First-principles data

compound & symmetry & system & method & result \\
\hline
monoclinic Ge3Si3N8 & Pm & under 4 GPa & PBEsol & m_e* 0.38 m_0 \\
monoclinic HfVSe4 & P2/m & fixed HfTaSe4 cell & PBE+D3(BJ) & net magnetization 0.19 Bohr magnetons per atom \\